Within RPBE//rev-vdW-DF2, CH$_{3}$CCH(a) → CH$_{3}$C(a) + CH(a) at the Al-terminated Al$_{3}$Ti(110) surface (remark: not checked against measurements) is found to have a reaction energy at infinite separation of the adsorbed species of 0.36 eV.
The reaction phenol → OPh* + H* (by O-H scission, with the H going to the surface's N) on clean (100) surface of TiN (1.16 nm² periodic slab model) was studied in rev-vdW-DF2//r2SCAN+rVV10 (remark: not checked against measurements), where its ΔE$_{rxn}$ (separated reactants → adsorbed products) equals -1.12 eV.
Within rev-vdW-DF2//r2SCAN+rVV10, the reaction O-[C4H12NSi]* + MoF6 → O-MoF5* + [C4H12NSi]F at a full inhibitor layer of bis(dimethylamino)dimethylsilane (bound by SiMe2(NMe2)2 + H* → SiC4H12N* + C2H7N; 2.1 per nm²) on non-crystalline SiO$_{2}$ with 4.1 surface OH groups per square nanometer (1.45 nm² periodic slab model) (remark: not checked against measurements; its electronic state is in doubt; one patch of a glass that a learned potential made; the slab has a lower form) is found to have a reaction energy from the separated reactants to the separated products of 0.08 eV.
The reaction GeH2* → GeH* + H* (decomposition of an adsorbed fragment; the group's H moves to a surface Ge atom that is two bonds from its site) bridging the two atoms of one dimer (Ge and Ge) on Ge monolayer on Si(001)-(2×1), bare except at the reaction site (2.36 nm² simulation cell) was studied in rev-vdW-DF2//r2SCAN+rVV10 (remark: not checked against measurements; a state with two lone dangling bonds may have a lower, spin-polarized form), where its reaction energy equals -0.05 eV.
the reaction between adsorbed Rh(CH3CH(CH2)CH3)Cl2 and adsorbed atomic hydrogen giving adsorbed RhCl2 and CH3CH(CH3)CH3 on the (110) surface of RhAl terminated by aluminum and rhodium was studied in rev-vdW-DF2 (remark: this method puts whole depositions too far uphill), where its reaction energy at infinite separation of the adsorbed species equals -0.55 eV.
the *AlH(N(CH$_{3}$)$_{3}$) → *Al(N(CH$_{3}$)$_{3}$) + *H step on cobalt (0001) was studied in rev-vdW-DF2 (remark: this method puts whole depositions too far uphill), where its reaction energy at infinite separation of the adsorbed species equals -0.20 eV.
Within r2SCAN+rVV10//rev-vdW-DF2, NH$_{2}$_ad + O_ad → NH_ad + OH_ad on TaN(10-11) (ε phase, N-terminated) (remark: not checked against measurements) is found to have a reaction energy at infinite separation of the adsorbed species of 0.48 eV.
Al(CH$_{3}$)$_{3}$Cl(ads) → Al(CH$_{3}$)$_{2}$Cl(ads) + CH$_{3}$(ads) on mixed-terminated (Al/Sc) Al$_{3}$Sc(111) was studied in rev-vdW-DF2 (remark: this method puts whole depositions too far uphill; an adsorbate has partly split), where its reaction energy at infinite separation of the adsorbed species equals -0.60 eV.
the reaction CH3C(C)CH2* → CH3C(C)CH* + H* on Mo(110) was studied in r2SCAN+rVV10//rev-vdW-DF2 (remark: not checked against measurements), where its reaction energy at infinite separation of the adsorbed species equals -0.63 eV.
*CH$_{2}$CH → *C$_{2}$H$_{2}$ + *H on NiSi$_{2}$(111) (Si-terminated) was studied in r2SCAN+rVV10//rev-vdW-DF2 (remark: not checked against measurements), where its reaction energy at infinite separation of the adsorbed species equals 0.29 eV.
Within RPBE//rev-vdW-DF2, cyclo[CH(O)CH$_{2}$CH$_{2}$CHCHCH$_{2}$CH$_{2}$CH]* → cyclo[CCH$_{2}$CH$_{2}$CHCH(O)CH$_{2}$CH$_{2}$CH]* + H* on Ir(211) (remark: not checked against measurements) is found to have a reaction energy at infinite separation of the adsorbed species of -0.64 eV.
The reaction Si-H + H2 → Si-H + H2 of one molecule with one Si-H bond in Si$_{36}$N$_{22}$C$_{28}$H$_{54}$ model of a-SiCN:H at 39 at% H (averaged over 3 representative bonds) was studied in r2SCAN on r2SCAN+rVV10 geometries (remark: the same calculation in r2SCAN+rVV10 missed its lab check on reaction energies; the glass is a bond-switching model; an exchange, so it measures only a rearrangement of the glass), where its net reaction energy (zero at infinitely separated molecule and glass, byproduct evolved as free gas, exothermic negative) equals 0.00 eV.
the CH$_{3}$C(CH)C(CH$_{3}$)CHO* + O* → CH$_{3}$C(C)C(CH$_{3}$)CHO* + OH* step on the (10-15) surface of Ru was studied in optB88-vdW//rev-vdW-DF2 (remark: not checked against measurements), where its reaction energy at infinite separation of the adsorbed species equals -0.21 eV.
the reaction SiCl$_{3}$F* → SiCl$_{2}$F* + Cl* on Ru/Si-terminated CsCl-type RuSi(110) was studied in RPBE//rev-vdW-DF2 (remark: not checked against measurements), where its reaction energy at infinite separation of the adsorbed species equals -0.53 eV.
Within r2SCAN+rVV10, the reaction SiH2* → SiH* + H* (decomposition of an adsorbed fragment; the group's H moves to a surface Si atom that is two bonds from its site) bridging the two atoms of one dimer (Si and Si) on otherwise clean 2×1-reconstructed Si(001) with one P atom at the closest like top site that shares no bond with the site (2.36 nm² simulation cell) (remark: not checked against measurements) is found to have a reaction energy of -0.08 eV.
The reaction Si-CH3 + H2 → Si-H + CH4 of one molecule with one Si-CH3 bond in a-SiC:H (42 at.% H, Si$_{40}$C$_{44}$H$_{60}$) (at one 1.89 Å bond picked for a low transition state, with the attacked Si bonded to 3 C and 1 Si, and the leaving C to 3 H and 1 Si at angles of 107°, 107° and 119° to the bond) was studied in PBE0-D3(BJ) on r2SCAN+rVV10 geometries (remark: the same calculation in r2SCAN+rVV10 missed its lab check on reaction energies; the glass is a bond-switching model), where its net reaction energy (zero at infinitely separated molecule and glass, byproduct evolved as free gas, exothermic negative) equals -0.37 eV.
Within RPBE//rev-vdW-DF2, CCHCCHCHCHCO(a) → CHCHCHCCHC(a) + CO(a) on the rhodium (111) surface (remark: not checked against measurements) is found to have a reaction energy at infinite separation of the adsorbed species of -0.60 eV.
The reaction Ru(tmm)(CO)3 → C7H5O3Ru* + H* (by C-H scission; Ru(tmm)(CO)3 = tricarbonyl(trimethylenemethane)ruthenium) on native oxide of molybdenum, modeled as amorphous MoO$_{3}$ with 4.1 OH per nm² (1.46 nm² periodic slab model) was studied in HSE06-D3(BJ)//r2SCAN+rVV10 (remark: not checked against measurements; one patch of a glass that a learned potential made), where its ΔE$_{rxn}$ (separated reactants → adsorbed products) equals -1.51 eV.
CH$_{3}$CO(a) → CH$_{3}$(a) + CO(a) on the tungsten (110) surface was studied in rev-vdW-DF2 (remark: not checked against measurements), where its reaction energy at infinite separation of the adsorbed species equals 0.08 eV.
Within r2SCAN+rVV10//rev-vdW-DF2, the reaction Co(acac)* → Co* + acac* on Al/Co-terminated CoAl(110) (acac: acetylacetonate) (remark: this method puts whole depositions too far uphill; the energy of spin polarization is rev-vdW-DF2's; the program warned about an electronic state; the slab's lower magnetic state isn't used) is found to have a reaction energy at infinite separation of the adsorbed species of 0.08 eV.
Within RPBE//rev-vdW-DF2, CH* ⟶ C* + H* on TaSi$_{2}$(10-12) with Si termination (remark: not checked against measurements; the surface itself rearranges) is found to have a reaction energy at infinite separation of the adsorbed species of 0.93 eV.
The reaction SiH2CH3* + H* → SiH2* + CH4(g) (elimination from an adsorbed fragment; the group's CH3 leaves with the other site's H) at neighbouring atoms of two dimers in one row (Si-SiH2CH3 and Si-H) on otherwise H-covered Si(001)-2×1 (2.36 nm² cell) was studied in RPBE//r2SCAN+rVV10 (remark: not checked against measurements), where its ΔE$_{rxn}$ (separated products, best site found) equals 0.67 eV.
The etch step *Cu + *F → CuF(g) (the Cu is an adatom, and takes F from the terrace) on Cu(100) with a terrace F coverage of 1.0 nm⁻² (in-plane supercell area: 1.01 nm2) was studied in rev-vdW-DF2//r2SCAN+rVV10 (remark: not checked against measurements), where its reaction energy including product desorption equals 2.74 eV, its reaction energy excluding product desorption equals 0.06 eV and its energy of the desorbed gaseous product relative to its adsorbed state equals 2.68 eV.
H$_{2}$* → 2 H* on Ni(111) was studied in r2SCAN+rVV10//rev-vdW-DF2 (remark: not checked against measurements), where its reaction energy at infinite separation of the adsorbed species equals -0.85 eV.